triclinic In4Al2P5Sb (space group No. 1), Sn dopant on a P site (site 4 of 5), 1 in 10 / HSE06 (remark: doubtful: a missing or small moment may come from starting with too little spin, or none) / computed max. energy gap near E_F 0.616 eV / total magnetic moment per cell 0.000 μ_B / largest local magnetic moment (spin contribution) 0.000 μ_B
hexagonal nickel(II) chloride (space group No. 186), 2D form, 1 layer / r2SCAN+rVV10+SOC / hole effective mass (harmonic mean over directions) 0.825 m_e / largest local magnetic moment (spin contribution) 1.564 μ_B / highest atom-resolved orbital moment m_L in absolute value 0.078 μ_B